Calculated properties

r2SCAN predicts that interstitial H in non-crystalline In-Si oxide of metal ratio In:Si = 5:1 (q = -1, H attached to an O that binds In at 2.21 Å, 2.32 Å and 2.36 Å, with the second-nearest O 2.25 Å from H) (remark: a learned potential made the glass; this method's wavenumbers just missed their lab check) has an ω(O-H), harmonic stretch of 3696 cm^-1, an O–H bond length of 0.968 Å and a QB(H) of 0.55 e.
DD-r²SCAN predicts that a palladium-for-silicon substitution (Pd_Si) in zincblende Si₀.₅Ge₀.₅ (No. 216) (ordered alloy, total magnetic moment 0 μB for q = 0 and 1 μB for q = -1) (remark: the same atoms are lower as another defect; the spin is unsure) has a mass-weighted structural difference ΔQ = (Σ mi ΔR_i²)^½ between charge states 0 and -1 of 4.78 amu^½ Å and a largest single-atom relaxation between charge states 0 and -1 of 0.20 Å.
HSE06 ΔSCF on r²SCAN geometries predicts that a substitutional indium impurity next to a substitutional nitrogen impurity (In_Si–N_Si) in c-Si (charge 0, atom: In with 1 N at 2.51 Å and 3 Si at 2.55 Å, part of the defect) (remark: such values missed their lab check, which had only other elements; one k-point can split like atoms by about 0.3 eV) has an In 3d binding energy minus that of indium substituting for silicon in charge state -1 of 1.13 eV.
scalar-relativistic ωB97M-V predicts that a two-atom system of uncharged Si and Sr in free space (lowest electronic state found, unrestricted calculation) (remark: unlike r2SCAN's) has a net unpaired electron count at an internuclear distance of 0.7 Å of 0.00.
r2SCAN predicts that an In atom (bonded to 5 O at 2.05 to 2.27 Å) in amorphous oxide with a metal composition of In:Ga:Zn = 2:1:1 (defect-free, melt-quenched sample 1) (remark: such values missed their lab check, which had only other elements; a learned potential made the glass) has a quadrupole coupling constant C_Q of ¹¹⁵In of -274 MHz and a quadrupole asymmetry parameter η of 0.75.
LDA on r²SCAN+rVV10 geometries gives a slab model of the tetragonal Hf₀.₅Zr₀.₅O₂ (112) surface (P42/nmc, free-standing, 8 cation layers) (indices in the a, b, c = 3.6, 3.6, 5.2 Å setting, Hf/Zr alternating plane by plane, after adsorption of 4 H₂O per side per 37 Å² cell) (remark: the same calculation in r2SCAN+rVV10 missed its lab check; it may have no barrier to the lower form; rough, as the bare film leaves this phase; only metastable) an integral adsorption energy per H₂O, starting from the uncovered film (negative for exothermic uptake) of -1.570 eV.
rev-vdW-DF2 predicts that solid Mn2(C8H19N2)2(NEt2)2 (C8H19N2 has SMILES CC[N-]C(C)(C)CN(C)C) (molecular crystal, sp. gr. P1̄, Z(primitive) = 2) (remark: the crystal's bond lengths may be wrong, to judge by measurements) has an average manganese–nitrogen bond length of 2.103 Å, a mean bridged Mn-Mn distance of 2.528 Å, a closest approach of hydrogen atoms in different molecules of 2.07 Å, a closest intermolecular C···H contact of 2.70 Å and a closest approach of carbon atoms in different molecules of 3.62 Å.
PBE0-D3(BJ)//ωB97X-D3(BJ) gives the gas-phase dissociative ionization e⁻ + 1-C6H12 → nPr + allyl⁺ + 2 e⁻ (parent molecule: 1-hexene, allyl: allyl radical) a thermodynamic threshold energy at 0 K of 11.15 eV.
ωB97M-V//ωB97X-D3(BJ) gives gaseous Ni(NH2)⁺ (triplet, cation of: amidonickel) (remark: the singlet is spin-contaminated, so the true gap is probably about twice this) a singlet–triplet splitting ΔEST (singlet minus triplet, no ZPE) of 0.24 eV.
harmonic transition-state theory on optB88-vdW//rev-vdW-DF2 predicts that CHNH₂* -> CNH₂* + H* on IrSi(011) with Si termination, in the b < a < c setting (remark: the same calculation in rev-vdW-DF2 missed its lab check on barriers) has a base-10 logarithm of the forward reaction rate constant in s⁻¹ at 200 °C of 2.8, a base-10 logarithm of the forward reaction rate constant in s⁻¹ at 300 °C of 4.8, a base-10 logarithm of the forward reaction rate constant in s⁻¹ at 400 °C of 6.2 and a log10 of the reverse rate constant in s⁻¹ at 300 °C, per site at unit coverages of 4.5.
r2SCAN predicts that an O-vacancy defect near the SiO₂/Si(001) interface, structure 2 (5.0 Å into the amorphous SiO2 from interface 1, total charge 0, reaction: Si-Si + H2O → Si-OH + H-Si) (remark: one path at one site in one model; may include a change elsewhere in the stack; not checked against measurements) has a barrier for the forward reaction of 1.34 eV, an energy of the transition state relative to the final state of 3.01 eV and an energy difference between final and initial states, E_f − Ei of -1.68 eV.
transition-state theory on ωB97M(2)//PBE0-D3(BJ) with Lindemann falloff gives the gas-phase reaction CH3CH(OH)CH2NCH2 → CH2CHCH2NCH2 + H2O (remark: the same calculation in ωB97M-V missed its lab check on main-group rates) a log10 of the rate constant in s⁻¹ at 300 °C in 100 Pa of N₂ of -11.9.
transition-state theory on r²SCAN+rVV10 predicts that the reaction O-[C3H9Si]* + Ru(EtCp)2 → O-Ru(EtCp)* + [C3H9Si]EtCp (Ru(EtCp)2 = bis(ethylcyclopentadienyl)ruthenium) at a full inhibitor layer of (dimethylamino)trimethylsilane (bound by SiMe3(NMe2) + H* → SiC3H9* + C2H7N; 2.7 per nm²) on amorphous WO₃ slab with a surface OH density of 4.1 per nm², modeling the native oxide on tungsten (1.46 nm² surface unit cell, gas-phase pressure of 10 Pa) (remark: not checked against measurements; from a constrained structure, not a true saddle; one patch of a glass that a learned potential made; the final products' energy is unknown; with estimated vibrations) has a log₁₀ of the net reaction rate per surface site (s⁻¹) at 150 °C, side reactions ignored of -54.4, a log₁₀ of the net reaction rate per surface site (s⁻¹) at 250 °C, side reactions ignored of -44.2 and a log₁₀ of the net reaction rate per surface site (s⁻¹) at 350 °C, side reactions ignored of -37.3.
B3LYP-D4/C-PCM predicts that the aqueous-phase hydrolysis of the Si-O linkage by H₃O⁺ in the Si(OH)₂F-OSiH₃ cluster representing SiO₂ (1 further explicit water, etchant at 1 mol/L, associative path) (remark: this method missed its lab check; a structure keeps a stray imaginary mode; with so few waters the separated reactants lie too high, so the etchant seems too reactive) has a ΔG at 25 °C from the lower to the upper of the two points defining the ωB97M-V barrier of 93.5 kJ/mol.
r²SCAN-D4//PBE0-D3(BJ) gives the gas-phase reaction cyclo[C(CH3)CH2CH2CH2CH2CH] → cyclo[C(CH3)CHCH2CH2CH2CH] + H (remark: not checked against measurements) an enthalpy of reaction at 298 K of 328.7 kJ/mol.
r²SCAN+rVV10 predicts that the reaction Al-N + NH3 → Al-NH2 + H-N of one molecule with one Al-N bond in AlN with an amorphous structure (at the bond with the most stable TS found) (remark: barely checked against measurements; a learned potential made the glass; probably about 0.2 eV too low, to judge by coupled cluster on molecules; the search is unsure in glasses with a metal; the molecule may have easier ways to react; the attacked bond doesn't fully break; includes the molecule's move from another atom, where it may react more easily) has an energy barrier relative to the most stable pre-reaction complex at the bond of 0.11 eV.